Simulation summary

r²SCAN+rVV10 gives SrBi₂SnS₆ [R3] a volume per atom of 26.4 Å³ per atom. r²SCAN+U predicts that Ca₅MnO₆ [C2/m] has a volume per atom of 13.3 Å³ per atom.